Calculated properties

MgCdTe2 [Cm], Cd on Te's site, site 2a at 0.81 0 0.93, in the growth that favours it most | r2SCAN+rVV10 with HSE06 band edges (remark: further charges may be stable) | ΔHf (EF = E_VBM + Eg/2) 2.86 eV
ordered CdTe₀.₂₅Se₀.₇₅ [#215], antisite selenium on the cadmium sublattice, growth conditions most conducive to defect formation | r2SCAN+rVV10 with HSE06 band edges (remark: further charges may be stable) | ΔHf (EF = E_VBM + Eg/2) 2.08 eV